Calculated properties

Calculations on the (001) surface of Pt9Zn2Sb in P4/mmm with RPBE (remark: on (001), next to Pt) yield a dissociative chemisorption energy of H2 with fragments on neighbouring sites at the RPBE level of -0.37 eV. Calculations on orthorhombic Pd2BaGe in Pnma with r2SCAN yield an elastic shear modulus of 24 GPa and a Young's modulus (Y) of 65 GPa.